Simulation summary

Compound, Symmetry, Case, Method, Result
GaAl3As2Bi2, No. 8, -, r2SCAN, max. Γ phonon freq. (computed cell) 349.0 cm-1
Mo2VTa, No. 12, -, HSE06, density of states within about 0.2 eV of the Fermi energy 0.633 states/eV per atom; average electron speed at the Fermi level 6.408 10⁵ m/s
Tl4GeSb2Te, No. 121, -, HSE06, computed electronic band gap 0.00 eV
Au2CuSbSe4, I-42m, at 1 GPa, MACE-MPA-0 (machine-learned potential), wavenumber of the lowest-lying optical phonon at the Brillouin zone centre (negative if imaginary) 12.80 cm-1